According to r2SCAN with HSE06 band edges, the F_O defect in silver fluorosulfate (space group P2_1) (2a site at (0.06, 0.27, 0.75)) has an unpaired electron number in the q = +1 state of 0.00, an unpaired electron number in the q = 0 state of 1 and an unpaired electron number in the q = -1 state of 0.00.
According to r2SCAN with HSE06 band edges, the Co_Zn defect in Zn2MoO4(TeO3) (space group P2_1) (2a site at (0.02, 0, 0.26)) has an unpaired electron number in the q = 0 state of 3 and an unpaired electron number in the q = -1 state of 2.
At the r2SCAN+rVV10 with HSE06 band edges level, the V_In defect in BaIn2Se4 (space group Fddd) (Wyckoff site 32h, x = 0.09, y = 0.3, z = 0.25) shows an unpaired electron number in the q = +2 state of 1, an unpaired electron number in the q = +1 state of 0.00, an unpaired electron number in the q = -1 state of 0.00, an unpaired electron number in the q = -2 state of 1 and an unpaired electron number in the q = -3 state of 0.00.
At the r2SCAN with HSE06 band edges level, vanadium at the Zr position in Ca2Zr3O8 (space group C2/m) (Wyckoff site 4h, x = 0, y = 0.26, z = 0.5) shows an unpaired electron number in the q = +1 state of 0.00, an unpaired electron number in the q = 0 state of 1, an unpaired electron number in the q = -1 state of 2 and an unpaired electron number in the q = -2 state of 3.
At the r2SCAN+rVV10 with HSE06 band edges level, the H_i defect in Ag3NbSe2S2 (space group Cmm2) shows an unpaired electron number in the q = +1 state of 0.00, an unpaired electron number in the q = 0 state of 1 and an unpaired electron number in the q = -1 state of 0.00.
According to r2SCAN with HSE06 band edges, Ba vacancy in BaZn2(AsO4)2 (space group P21/c) has an unpaired electron number in the q = +1 state of 1, an unpaired electron number in the q = 0 state of 0.00, an unpaired electron number in the q = -1 state of 1 and an unpaired electron number in the q = -2 state of 0.00.
According to r2SCAN with HSE06 band edges, the La_Sr defect in double perovskite Sr2ScTaO6 (space group P2_1/c) (remark: further charges may be stable) has an unpaired electron number in the q = +1 state of 0.00 and an unpaired electron number in the q = 0 state of 1.
According to r2SCAN with HSE06 band edges, the N_In defect in In2(CN2)3 (space group R-3c) has an unpaired electron number in the q = +2 state of 0.00, an unpaired electron number in the q = 0 state of 0.00, an unpaired electron number in the q = -1 state of 1 and an unpaired electron number in the q = -2 state of 0.00.
According to r2SCAN with HSE06 band edges, Nb on Hf's site in Y4Hf3O12 (space group P-1) (site 2i at 0.49 0.99 0.75) (remark: further charges may be stable) has an unpaired electron number in the q = +1 state of 0.00, an unpaired electron number in the q = 0 state of 1, an unpaired electron number in the q = -1 state of 2 and an unpaired electron number in the q = -3 state of 2.
At the r2SCAN with HSE06 band edges level, Cr on In's site in Ca3InP3 (space group Pnma) shows an unpaired electron number in the q = +1 state of 2, an unpaired electron number in the q = 0 state of 3, an unpaired electron number in the q = -1 state of 4 and an unpaired electron number in the q = -2 state of 5.
According to r2SCAN with HSE06 band edges, the V_N defect in GaAl3N4 (space group Pmn2_1) (Wyckoff 4b, (x, y, z) = (0.24, 0.66, 0.38)) has an unpaired electron number in the q = +3 state of 0.00, an unpaired electron number in the q = +2 state of 1, an unpaired electron number in the q = +1 state of 0.00, an unpaired electron number in the q = 0 state of 1 and an unpaired electron number in the q = -1 state of 0.00.
According to r2SCAN with HSE06 band edges, C on N's site in orthorhombic MgSiN2 (space group Pna21) (site 4a at 0.11 0.16 0.42) has an unpaired electron number in the q = +1 state of 2, an unpaired electron number in the q = 0 state of 1 and an unpaired electron number in the q = -1 state of 0.00.
At the r2SCAN+rVV10 with HSE06 band edges level, the V_Mo defect in WMoSe4 (space group P-3m1) (remark: further charges may be stable) shows an unpaired electron number in the q = -1 state of 3 and an unpaired electron number in the q = -4 state of 0.00.
According to r2SCAN with HSE06 band edges, the Cl_O defect in dysprosium iodate (space group P2_1/c) (at (0.37, 0.66, 0.05) on a 4e lattice site) has an unpaired electron number in the q = +1 state of 0.00, an unpaired electron number in the q = 0 state of 1 and an unpaired electron number in the q = -1 state of 0.00.
According to r2SCAN with HSE06 band edges, N on O's site in Sr2MgTeO6 (space group C2/m) (site 8j at 0.02 0.26 0.28) has an unpaired electron number in the q = +1 state of 2, an unpaired electron number in the q = 0 state of 1 and an unpaired electron number in the q = -1 state of 0.00.
At the r2SCAN with HSE06 band edges level, Al on Ge's site in LiHo3Ge2O8F2 (space group C2/c) shows an unpaired electron number in the q = 0 state of 1 and an unpaired electron number in the q = -1 state of 0.00.